Y₂Ni₂Sn, (100)-cut slab, about 7 Å thick (on the ordered crystal's own axes), with Ir for the outermost Ni
functional: r2SCAN
theoretical electronic band gap: 0.00 eV

tetragonal La₂MnIr₃P₄ in P4̄m2, point defect Mn_{P}× (site 1 of 3), 30-atom cell, from the pure elements
functional: r2SCAN
remark: doubtful: the cells may be in different spin or electronic states, so their differences needn't come from the stated change
formation energy E_f: -0.50 eV

monoclinic Sn₂GeSiO₈ in C2
functional: PBEsol
remark: doubtful
direction-averaged hole mass mh (harmonic mean): 4.360 m₀

tetragonal TiFe₂In(1 1 0) surface in P4/mmm, 4.2 Å film
functional: BEEF-vdW
remark: doubtful: it includes the strain energy of another functional's geometry
surface energy γ: 1.16 J/m^2

trigonal Ag₄CuIn₃ in P3m1, point defect V_{Cu}×, 32-atom cell
functional: PBEsol
remark: doubtful
DOS within ~0.4 eV of EF: 0.292 states/eV per atom

monoclinic Sc₉Ni₃PtAu₅ in Cm, far pair
functional: MS1
DOS within ~0.4 eV of EF: 0.644 states/eV per atom

tetragonal TiPt₂Cu in P4/mmm, point defect Zn_{Cu}, 1 in 8
functional: HSE06
DOS within ~0.4 eV of EF: 0.309 states/eV per atom

monoclinic ordered In₀.₇₅Al₀.₂₅Sb in C2, point defect V_{Sb}× (next to 1 Al and 3 In), 48-atom cell, from the pure elements
functional: PBEsol
remark: doubtful
formation energy E_f: 2.26 eV

monoclinic Sr₂ScSbO₆(0 1 0) surface, 5.7 Å film
functional: HSE06
surface energy γ: 1.22 J/m^2

monoclinic Ca₂ScOsO₆ in P2₁/c
functional: MACE-MPA-0+D3(BJ) (machine-learned potential)
remark: not the ground state
formation energy: -2.74 eV/atom

Nb2RhAu2 in Immm, neutral Nb-on-Au antisite, 35-atom cell
functional: r2SCAN
DOS within ~0.4 eV of EF: 0.684 states/eV per atom

monoclinic Cd₆S₅Se in Cm
functional: Stillinger-Weber (force field)
G_Hill: 39.68 GPa
Young's modulus (Voigt–Reuss–Hill average): 97.46 GPa
Poisson's ratio (Hill): 0.228
polycrystalline longitudinal sound velocity: 4.747 km/s
aggregate shear-wave velocity VS: 2.817 km/s
Debye temperature from elastic constants: 316.4 K

orthorhombic ZrSc₇Si in Fmm2
functional: optB88-vdW
remark: doubtful: it includes the strain energy of another functional's geometry
formation energy: -0.12 eV/atom

tetragonal Sc₄AsS₃(1 0 0) surface in I4/mmm, 10.4 Å film
functional: r2SCAN
average nearest-neighbor distance: 2.548 Å
extent of the slab's atomic coordinates along the surface normal: 8.548 Å
min. internuclear distance: 2.461 Å

tetragonal CePtSi in I4₁md, point defect As_{Si}, 25% As
functional: r2SCAN
cell spin magnetic moment: 2.512 μ_B
largest single-site spin moment (m_max): 0.543 μ_B

rhombohedral Ba₂MgAu(112̄0) surface in R3m, 9.5 Å film
functional: vdW-DF-C09
remark: doubtful: it includes the strain energy of another functional's geometry
surface energy γ: 0.70 J/m^2

orthorhombic GaTaO₄ (gallium tantalate) in Pna2₁, (0 1 0) surface plane, 9.3 Å film
functional: r2SCAN
surface energy γ: 1.80 J/m^2

tetragonal GdFe₂B₂ in I4/mmm
functional: PBEsol
a-axis lattice constant: 3.579 Å
lattice parameter c: 9.411 Å
measured: a = 3.558, c = 9.507 Å (CeAl2Ga2 type)

monoclinic PdPt₃Ni₆ in Pm
functional: HISS
DOS within ~0.4 eV of EF: 0.259 states/eV per atom
spin polarisation in the vicinity of the Fermi level: -23.34 %
largest single-site spin moment (m_max): 1.345 μ_B

BaAgInP2 in C2/m
functional: HSE06
theoretical largest eigenvalue gap in the neighborhood of the Fermi level: 0.647 eV
theoretical energy gap between occupied and unoccupied states: 0.647 eV

tetragonal Zr₈Cu in I4/mmm
functional: LDA
remark: doubtful: it includes the strain energy of another functional's geometry
formation energy: 0.07 eV/atom

tetragonal LaYGa₂(1 1 0) surface in P4/mmm, 15.3 Å film
functional: optPBE-vdW
E_vac − EF: 3.42 eV

monoclinic Mg₃Au₂Zn₄(0 1 0) surface in C2/m, 6.4 Å film
functional: N12
DOS within ~0.2 eV of EF: 0.397 states/eV per atom

monoclinic ordered Sn₀.₄Si₀.₂Ge₀.₄ in C2/m
functional: PET-OMAD-S (machine-learned potential)
K0: 64 GPa

MoO2, (111) film, about 8 Å thick, with Se for the outermost O
functional: HSEsol
remark: doubtful: the run may have ended in a false, metastable or unconverged electronic or spin state
net spin moment: 0.22 μ_B/atom

monoclinic Hf₂Bi₃Sb₃ in Cm
functional: PBEsol
polycrystalline longitudinal sound velocity: 3.413 km/s
aggregate shear-wave velocity VS: 1.895 km/s
Debye temperature from elastic constants: 213.4 K

tetragonal CoPtNi₂(1 1 0) surface in P4mm, 3.7 Å film
functional: r2SCAN
net spin moment: 1.04 μ_B/atom

tetragonal CaMgF₄ in I4₁md
functional: HSE06
cell volume per atom: 13.4 A^3/atom

orthorhombic GeClBr in Pmn2₁, point defect Au_{Ge}, 1 in 8
functional: DSH
remark: doubtful
cell spin magnetic moment: 0.000 μ_B
largest single-site spin moment (m_max): 0.000 μ_B

rhombohedral FeNi₆(101̄1) surface in R3̄, 12.3 Å film
functional: r2SCAN
average nearest-neighbor distance: 2.404 Å
extent of the slab's atomic coordinates along the surface normal: 11.51 Å
min. internuclear distance: 2.326 Å

sodalite-type zinc oxide
functional: r2SCAN
theoretical largest eigenvalue gap in the neighborhood of the Fermi level: 1.367 eV
theoretical energy gap between occupied and unoccupied states: 1.367 eV
measured: ZnO (hexagonal): band gap 3.3 eV (298 K, direct, approximate)

tetragonal HfRuPdGa(1 0 0) surface in I4̄m2, 6.3 Å film
functional: HSEsol
E_vac − EF: 4.23 eV